DFT results

## CaTlInSb2 (R-3m), (0001) surface
r2SCAN+rVV10 results
specific surface energy: 0.37 J/m^2

## CuZnVO4 (I212121, orthorhombic), (112) facet
r2SCAN+U+rVV10 results
specific surface energy: 0.98 J/m^2

## Cs2LaF5 (Pnma, orthorhombic), (011) facet
r2SCAN meta-GGA results
remark: perhaps lowered by a distortion
specific surface energy: 0.29 J/m^2

## La2O3 (Pnma, orthorhombic), (013) facet
r2SCAN meta-GGA results
specific surface energy: 0.90 J/m^2

## K3As (P63/mmc, hexagonal), (0001) facet
r2SCAN+rVV10 results
specific surface energy: 0.28 J/m^2

## K2Na2VMo3O12 (P4mm, tetragonal), (100) facet
r2SCAN meta-GGA results
specific surface energy: 1.01 J/m^2

## V3O4 (I4/mmm, tetragonal), (001) facet
r2SCAN meta-GGA results
specific surface energy: 1.37 J/m^2

## Ni3SnN (Pm-3m), (100) surface, no spin
r2SCAN meta-GGA results
specific surface energy: 0.81 J/m^2

## LiSr6Ca4Cr6O26 (P-3, trigonal), (10-10) facet
r2SCAN meta-GGA results
specific surface energy: 0.63 J/m^2

## Fe6Ni2N (P4/mmm), (001) surface
r2SCAN meta-GGA results
specific surface energy: 1.69 J/m^2

## V2P (Amm2), (010) surface
r2SCAN meta-GGA results
specific surface energy: 2.18 J/m^2

## TaVPt6 (P4/mmm, tetragonal), (111) facet
r2SCAN meta-GGA results
specific surface energy: 2.20 J/m^2

## BiPO4 (P31m), (10-10) surface
r2SCAN meta-GGA results
specific surface energy: 0.12 J/m^2

## TcMn2Os (P4/mmm), (112) surface
r2SCAN meta-GGA results
specific surface energy: 2.70 J/m^2

## Ti7Mn8Sn5 (I4/m), (312) surface
r2SCAN meta-GGA results
specific surface energy: 1.37 J/m^2

## FePd2Au (P4/mmm, tetragonal), (100) facet
r2SCAN meta-GGA results
specific surface energy: 1.69 J/m^2

## chalcopyrite ZnSnN2 (I-42d), (111) surface
r2SCAN+rVV10 results
remark: may be polar
specific surface energy: 1.89 J/m^2

## RbOCN (Pbcm, orthorhombic), (100) facet
r2SCAN+rVV10 results
specific surface energy: 0.25 J/m^2

## Fr3RbPt2BiSb3 (Pm, monoclinic), (100) facet
r2SCAN+rVV10 results
remark: may be polar
specific surface energy: 0.34 J/m^2

## Al2SiO5 (P42/mnm), (001) surface
r2SCAN meta-GGA results
specific surface energy: 0.65 J/m^2

## Zr2Mo6N3 (Pmma, orthorhombic), (010) facet
r2SCAN meta-GGA results
specific surface energy: 1.68 J/m^2

## LaMnCuGe2 (I-4m2, tetragonal), (103) facet
r2SCAN meta-GGA results
specific surface energy: 0.96 J/m^2

## NaCdBi (P63mc, hexagonal), (10-12) facet
r2SCAN+rVV10 results
specific surface energy: 0.56 J/m^2

## W3Se6S4 (C2, monoclinic), (011) facet
r2SCAN+rVV10 results
remark: may be polar
specific surface energy: 0.60 J/m^2